{"formula": "InGaZnO4 (amorphous, low density, 5.24 g/cm³)", "case": "O atom (bonded to 1 In, 1 Ga and 1 Zn; 2.98 Å from the defect) at an O vacancy holding one H (charge -1; as H on metal; the missing O was bonded to 2 In, 1 Ga and 1 Zn; nearest metals Zn at 1.8 Å, Ga at 1.9 Å, In at 2.0 Å, In at 2.6 Å and In at 3.8 Å)", "xc": "DFT-r2SCAN", "remark": "not checked against measurements; a learned potential made the glass; it may ionize in a larger cell; metals trap two of the electrons, and in HSE06 such forms are almost never as stable as charge +1; without the cell's charged background, about 0.2 eV higher per unit of positive charge; with the core hole its sign may differ", "initial-state oxygen 1s core-electron binding energy minus its mean value in the film without defects [eV]": -0.19, "ΔEB(O 1s, initial state) with respect to the same site in the defect-free cell [eV]": -0.45}
{"formula": "amorphous SiO2 with 4.1×10¹⁴ OH/cm²", "case": "bis(ethylcyclopentadienyl)ruthenium adsorbed on a full inhibitor layer of trimethoxy(propyl)silane (bound by Si(nPr)(OMe)3 + H* → SiC5H13O2* + CH4O; 2.8 per nm²), less one molecule per cell,, slab cell with a surface area of 1.45 nm²", "xc": "r2SCAN+rVV10", "remark": "not checked against measurements; one patch of a glass that a learned potential made; the slab has a lower form", "molecular E_ads, negative for exothermic adsorption [eV]": -0.84}
{"formula": "a-In–Ga–Zn–O with cation ratio In:Ga:Zn = 4:1:1", "case": "O atom (bonded to 3 In and 1 Ga at 1.96 to 2.28 Å), non-defective cell, melt-quench realization 3", "xc": "HSE06 on r2SCAN geometries", "remark": "such values missed their lab check; a learned potential made the glass", "electric quadrupole coupling constant C_Q of the O-17 nucleus [MHz]": -1.64}
{"formula": "germanium-alloyed rutile TiO2 containing 1 Ge in place of Ti per 8 formula units", "case": "(110) film at +2% biaxial strain, space group Cm, the ideal rutile cell's axes a ≤ b, single domain at 0 K and fixed strain", "xc": "DFT (LDA)", "remark": "the same calculation in r2SCAN+rVV10 missed its lab check; functionals disagree on whether it's polar; for one orientation of the dopants; the soft mode is very sensitive to the pseudopotentials; the cell is polar, so this may be a frozen ferroelectric's response; undoped rutile TiO2 comes out much too soft", "lowest eigenvalue of ε(0)": 151, "intermediate principal static dielectric constant": 262, "static dielectric constant κ along the highest-permittivity principal axis": 530}
{"formula": "surface-fluorinated α-Al2O3(0001), 15.3 F nm⁻²", "case": "reaction AlI* + F* + HI(g) → AlI2* + HF(g) at a top Al atom (originally bonded to 3 O and 3 F), A = 1.37 nm² per surface cell", "xc": "ωB97M-V//r2SCAN+rVV10", "remark": "not checked against measurements", "ligand-uptake reaction energy [eV]": 1.90}
{"formula": "CCC* dissociation into C2* and C* on the Si-terminated Mo3Si(110) surface", "xc": "harmonic transition-state theory on optB88-vdW//rev-vdW-DF2", "remark": "the same calculation in rev-vdW-DF2 missed its lab check on barriers", "log10 of the forward rate coefficient in s⁻¹ at 200 °C": 0.3, "log10 of the forward rate coefficient in s⁻¹ at 300 °C": 2.6, "log10 of the forward rate coefficient in s⁻¹ at 400 °C": 4.2, "lg(k_rev/s⁻¹) at 300 °C, site-normalised, unit coverages": 5.0}
{"formula": "dissociative electron attachment to gas-phase NBr yielding Br⁻ and N", "xc": "r2SCAN-D4//ωB97X-D3(BJ)", "remark": "not checked against measurements", "thermodynamic threshold energy at 0 K [eV]": -0.91}
{"formula": "the gas-phase dissociation SiMe3Br⁺ → SiMe3⁺ + Br", "xc": "ωB97M-V//ωB97X-D3(BJ)", "remark": "not checked against measurements", "0 K dissociation energy [eV]": 0.68}
{"formula": "Si_Mo point defect in suspended monolayer 2H-MoTe2", "xc": "dielectric-dependent range-separated hybrid r2SCAN", "remark": "the defect holds the carrier little better than the perfect sheet does; a charge is only barely stable; such values missed their lab check", "(1-/2-) CTL above the VBM [eV]": 1.77, "(1-/2-) CTL below the CBM [eV]": 0.13, "vacuum-aligned ε(-1/-2) [eV]": -3.63}
{"formula": "aqueous cleavage of the In-O bond of In(OH)2(H2O)-OSn(OH)3 (a cluster model of an oxide of In, Ga, Zn or Sn, such as IGZO or ITO) by H3PO4", "case": "pathway with the entering group first bound to the metal, at 1 M etchant with 3 more explicit waters", "xc": "ωB97M-V/SMD//B3LYP-D4", "remark": "this method missed its lab check; the metal has fewer neighbors than in many solids, so may react far more easily than its film; the metal may hold too few waters; ωB97M-V's barriers on metals are below measured ones; forms with a further bridge, which can be much lower, were left out", "gas-phase electronic energy component of the Gibbs free energy of activation at 25 °C [kJ/mol]": -151.0, "continuum solvation contribution to ΔG‡ at 25 °C [kJ/mol]": 190.8, "zero-point vibrational energy (ZPVE) contribution to the Gibbs energy of activation at 25 °C [kJ/mol]": 0.3, "thermal enthalpy term in the activation free energy at 25 °C [kJ/mol]": -3.4, "entropy term (-TΔS) of the free energy barrier at 25 °C [kJ/mol]": 6.2}
{"formula": "vacuum-separated HfO2 (211) slab containing 5 cation planes and constructed from the antipolar orthorhombic structure (space group Pbca)", "case": "ε∥ = +3% (biaxial), both faces clean, (hkl) in the 10.0 × 5.2 × 5.0 Å setting", "xc": "r2SCAN+rVV10", "remark": "not checked against measurements; the k-mesh can miss a band edge", "electron affinity from the bulk band edge for the surface with the higher vacuum level [eV]": 2.80, "bulk-referenced electron affinity (lower-vacuum-level side) [eV]": 2.10}
{"formula": "P63mc 4H-SiC with 1.56% substitution of Si by N (7.6×10²⁰ cm⁻³)", "case": "dopants: neutral and periodic, site: quasi-cubic, neighbors: 4 C, lattice: undoped r2SCAN, site symmetry: m, SOC: off", "xc": "LAK on r2SCAN geometries", "remark": "not checked against measurements; another form is close in energy, and other methods may prefer it", "doping-induced shift of the lowest sublevel of the split conduction band edge (majority spin) [eV]": -0.134, "spectral weight carried by the lowest component of the split majority-spin conduction band edge [%]": 20, "shift of the second-lowest majority-spin component of the split CBM relative to the undoped CBM [eV]": 0.038, "spectral weight of the second-lowest level into which the conduction band edge splits (majority spin) [%]": 64, "shift on doping of the third-lowest level into which the conduction band edge splits (majority spin) [eV]": 0.124, "spectral weight of the third-lowest level into which the conduction band edge splits (majority spin) [%]": 9}